{"formula": "BAl₂N₃", "sg": "Cc", "xc": "r2SCAN meta-GGA", "density [g/cm³]": 3.366, "mean distance to the nearest neighbour [Å]": 1.689, "lattice constant a [Å]": 5.032, "lattice constant b [Å]": 8.808, "lattice constant c [Å]": 5.006, "β of the conventional cell [°]": 108.2}
{"formula": "β-LiAl", "sg": "Fd-3m", "case": "+0.75% biaxial strain in the (110) plane", "xc": "rev-vdW-DF2", "volume [Å³/atom]": 16.3}
{"formula": "MgAl₂SnO₆", "sg": "P-3m1", "xc": "r2SCAN+D3(BJ)", "density [g/cm³]": 4.406, "mean distance to the nearest neighbour [Å]": 1.872, "lattice constant a [Å]": 3.077, "lattice constant c [Å]": 13.46, "mean distance from the Al site to its 4 nearest neighbours [Å]": 1.815}
{"formula": "VF₃", "sg": "Pm-3m", "xc": "r2SCAN meta-GGA", "net moment [μB/atom]": 0.50}
{"formula": "MgPb₂Se₃", "sg": "P-3m1", "xc": "HSE06 hybrid DFT", "calculated smallest direct gap [eV]": 1.047}
{"formula": "HfZr3F8", "sg": "R3m", "xc": "rVV10", "remark": "without LO-TO splitting", "top optical phonon [cm-1]": 436}
{"formula": "RhNiCuAl3", "sg": "Amm2", "xc": "BLYP", "density of states within about 0.2 eV of the Fermi level [states/eV per atom]": 0.352}
{"formula": "CaLaPdZn", "sg": "Amm2", "xc": "r2SCAN meta-GGA", "density of states within about 0.2 eV of the Fermi level [states/eV per atom]": 0.716, "mean Fermi velocity [10⁵ m/s]": 3.462, "Drude plasma energy (mean over directions) [eV]": 3.158, "resistivity times mean free path, ρλ (mean over directions) [10⁻¹⁶ Ω m²]": 19.63}
{"formula": "V₆PtIn", "sg": "Pm-3", "xc": "DFT (PBEsol)", "density of states within about 0.2 eV of the Fermi level [states/eV per atom]": 1.429, "shear modulus (Hill average) [GPa]": 86.00, "Young's modulus (Hill average) [GPa]": 225.8, "elastic constant C11 [GPa]": 354.8, "elastic constant C12 [GPa]": 123.7, "elastic constant C44 [GPa]": 70.47}
{"formula": "SnPS₃", "sg": "R-3", "case": "uniaxial strain ε = -3% along [11-20]", "xc": "DD-r2SCANH", "remark": "doubtful: the cells may differ in a second way, such as a distortion that only some of them made, so their differences needn't come from the stated change", "calculated smallest direct gap [eV]": 2.505}
{"formula": "ZnIn₂O₂Se₂", "sg": "C2", "xc": "SevenNet-0 (machine-learned potential)", "remark": "without LO-TO splitting", "top optical phonon [cm-1]": 437}
{"formula": "Ba₂FeO₂F₂", "sg": "I4/mmm", "xc": "DFT (PBEsol)", "bulk modulus [GPa]": 79}